DFT results

| formula | symmetry | case | theory | remark | result |
|---|---|---|---|---|---|
| chromous orthosilicate (Cr2SiO4) | #70 | - | Meep, on r²SCAN+U with the gap of HSE06 | - | WGP extinction ratio at 248 nm 2.1 dB; transmission of the wire grid at 248 nm 92 % |
| Ag1 In1 Se1 Te1 | #9 | temperature: 300 | r²SCAN+rVV10 | - | lattice thermal conductivity κ_L in the c direction at 300 K from the phonon BTE with the r2SCAN functional 0.90 W m-1 K-1 |
| ordered ZnSe0.8S0.2 | #156 | - | HSE06 with spin-orbit coupling where it matters, averaged at 300 K, over all directions | - | HSE06 mean hole effective mass m_h* 0.65 m_0 |
| ordered CdTe0.25Se0.75 | #25 | - | derived from AMSET without the carriers' screening of phonons (r²SCAN's bands fitted to HSE06's, with spin-orbit coupling), and from the phonons' Boltzmann equation (r²SCAN+rVV10) | - | peak p-type ZT at 600 K with the lattice thermal conductivity scaled from 300 K 0.198 |
| As2 Ge1 K2 | #72 | - | r²SCAN+rVV10 | - | crystal density 3.31 g/cm^3; decomposition energy (negative if stable) -25 meV/atom; energy of cohesion 2.92 eV per atom |
| aluminium monoselenide (AlSe) | #160 | (0001) slab | r2SCAN | - | specific surface energy 0.0 J/m² |
| intermetallic Mg8Ru | #12 | - | r2SCAN | the magnetic order is undecided | net magnetization 0.0 Bohr magnetons per atom |
| Cs1 F1 Nb4 O5 | #123 | - | r2SCAN | - | enthalpy of formation -2.5 eV per atom |
| Ge1 S1 Se1 | #14 | - | HSE06 | - | enthalpy of formation -0.4 eV per atom |
| O1 Sb1 Sc2 | #59 | - | PBEsol | relaxed again into space group P4/nmm | ω_log 18.4 meV; London penetration depth λ_L in the clean limit 68 nm; clean-limit coherence length 3329 nm; λ⟨ω²⟩ 266 meV² |
| intermetallic HfTiAl | #194 | - | r2SCAN | - | net magnetization 0.0 Bohr magnetons per atom |
| double perovskite Ba2ScSbO6 | - | - | PBEsol, harmonic | - | lowest zone-centre optic phonon wavenumber calculated with PBEsol (negative when imaginary) 102 1/cm; GGA-PBEsol frequency of the top Gamma-point phonon excluding the LO shift 740 1/cm; PBEsol frequency of the softest cell-doubling mode (negative values denote imaginary modes) 91 1/cm; PBEsol frequency of the most unstable phonon mode (negative, or 0 if no mode is unstable) 0 1/cm; highest phonon frequency calculated with PBEsol 740 1/cm; centroid of the PBEsol phonon density of states 302 1/cm |
| ordered Hf0.8Zr0.2C | #87 | (310) slab | r2SCAN | - | vacuum work function 4.1 eV |
| Zr3S | Cmcm | - | r2SCAN | - | shear elastic modulus 59 GPa; elastic modulus (E) 152 GPa |
| calcium iron niobium oxide Ca2FeNbO6 | #14 | - | r2SCAN | - | wavenumber of the softest optical mode at Γ across the two spin configurations 105 1/cm; Γ-point spin-phonon shift 3 1/cm |
| intermetallic Hf2MoIr | #225 | (111) slab | r2SCAN | - | vacuum work function 4.1 eV |
| Ca2 P2 Se6 | #14 | temperature: 300, bands: hse06, carriers: electrons, doping: 19 | AMSET without the carriers' screening of phonons (r²SCAN's bands fitted to HSE06's, with spin-orbit coupling) | - | thermoelectric power from AMSET for 10¹⁹ electrons/cm³ at 300 K -403 μV K⁻¹; peak n-type thermoelectric power factor S²σ at 300 K from AMSET 4.2 μW/(cm K²); maximum n-type power factor along the best axis at 300 K (AMSET) 6.3 μW/(cm K²); n-type power factor anisotropy at 300 K (AMSET, best-axis peak over worst-axis value at the same doping) 2.6; peak n-type ZT at 300 K with an assumed lattice thermal conductivity 0.11 |
| zirconium titanium carbide ZrTi5C6 | #12 | - | r2SCAN | - | K_0 254 GPa |
| Ag2BeSiTe4 | I-4 | - | r²SCAN+rVV10 | - | crystal density 5.74 g/cm^3; decomposition energy (negative if stable) 4 meV/atom; energy of cohesion 3.31 eV per atom |
| gadolinium copper oxide Gd3CuO6 | #2 | - | r²SCAN+U | - | crystal density 7.84 g/cm^3; decomposition energy (negative if stable) 27 meV/atom |
| Al2 Ba1 O7 Sb2 | #155 | - | HSE06 | - | calculated energy band gap 4.5 eV |
| intermetallic CrPd4 | #87 | - | r2SCAN | - | net magnetization 0.0 Bohr magnetons per atom |
| gold tantalum oxide AuTaO4 | #2 | - | r²SCAN+U | - | atomic volume 13 Å^3/atom |
| cerium monoarsenide (CeAs) | #225 | (100) slab | r2SCAN | - | specific surface energy 0.7 J/m² |